First-principles data

| Crystal | Space group | System | Functional | Remark | Result |
|---|---|---|---|---|---|
| B_ad on free-standing ML 2H-MoS2 | - | - | HSE | a charge is only barely stable | highest stable charge 1 e; lowest stable charge -1 e |
| ordered Ga0.125Al0.875N | Cm, #8 | W-on-Al substitution, an ordered alloy, on the 4b site with 4 N neighbours at a mean 1.89 Å | DD-RSH-CAM | - | highest stable charge 3 e; lowest stable charge -2 e |
| ordered Ge0.25Si0.75 | P-4m2, #115 | Fe-on-Ge substitution, an ordered alloy | HSE | a further charge may be stable; this method missed its lab check | highest stable charge 0.00 e; lowest stable charge -1 e |
| ZnTe | - | Ru interstitial | DD-RSH-CAM | a lower state may be missing; a charge may not be stable; a further charge may be stable; this method missed its lab check | highest stable charge 2 e; lowest stable charge -2 e |
| HfZrO4 | P21 | Al on Zr's site, an ordered alloy | r2SCAN with HSE06 band edges | a further charge may be stable; this method missed its lab check | highest stable charge 1 e; lowest stable charge -1 e |
| h-BN | P63/mmc | Sr on B's site | HSE | not checked against measurements | highest stable charge 1 e; lowest stable charge -1 e |
| ferroelectric LiNbO3 | - | Zn-on-Li substitution | DD-RSH-CAM | a further charge may be stable; this method missed its lab check | highest stable charge 1 e; lowest stable charge 0.00 e |
| α-quartz SiO2 | P3221, #154 | Al-on-Si substitution | HSE | a lower state may be missing; a further charge may be stable; not checked against measurements | highest stable charge 1 e; lowest stable charge -1 e |
| monoclinic HfO2 | P21/c, #14 | Ru-on-Hf substitution | HSE | - | highest stable charge 2 e; lowest stable charge -4 e |
| alpha-Si3N4 | - | Ce-on-Si substitution, on the 6c site with 4 N neighbours at a mean 1.74 Å | DD-RSH-CAM | a further charge may be stable; the carriers may be the host's own; a charge may not be stable; not checked against measurements | highest stable charge 2 e |
| zinc blende CdS | F-43m, #216 | W interstitial | DD-RSH-CAM | a lower state may be missing; a further charge may be stable; this method missed its lab check | highest stable charge 4 e; lowest stable charge 0.00 e |
| C | Fd-3m, #227 | substitutional Zn | r2SCAN with HSE06 band edges | - | highest stable charge 1 e; lowest stable charge -2 e |
| tetragonal perovskite PbTiO3 | - | H interstitial | r2SCAN with HSE06 band edges | a lower state may be missing | highest stable charge 1 e; lowest stable charge -1 e |
| rutile TiO2 | P42/mnm | Bi on Ti's site | HSE | this method missed its lab check | highest stable charge 1 e; lowest stable charge -1 e |
| ordered Sc0.125Al0.875N | Cm, #8 | Ag-on-Sc substitution, an ordered alloy | HSE | a charge may not be stable; the carriers may be the host's own | highest stable charge 4 e |
| AlN | - | Re-on-Al substitution | DD-RSH-CAM | - | highest stable charge 4 e |
| cubic BAs | F-43m | interstitial Fe | HSE | a lower state may be missing; this method missed its lab check | highest stable charge 1 e; lowest stable charge 0.00 e |
| AlSb | F-43m | Hf on Al's site | DD-RSH-CAM | this method missed its lab check | highest stable charge 1 e; lowest stable charge -1 e |
| As_S point defect in suspended monolayer 1T-PtS2 | - | - | dielectric-dependent range-separated hybrid r2SCAN | - | highest stable charge 1 e; lowest stable charge -1 e |
| polar orthorhombic ZrO2 | - | Mn interstitial | r2SCAN with HSE06 band edges | a lower state may be missing; a further charge may be stable | highest stable charge 4 e |
| rutile MgF2 | P42/mnm | interstitial As | DD-RSH-CAM | a lower state may be missing; the carriers may be the host's own; a charge may not be stable; this method missed its lab check | highest stable charge 5 e |
| rhombohedral Bi2Te3 | R-3m, #166 | C-on-Bi substitution | DD-RSH-CAM | this method missed its lab check | highest stable charge 0.00 e; lowest stable charge -1 e |
| zinc blende Ge0.5Si0.5 | - | Mg-on-Si substitution | DD-RSH-CAM | - | highest stable charge 0.00 e |
| GaAs | - | Sb-on-Ga substitution | HSE | - | highest stable charge 2 e; lowest stable charge 0.00 e |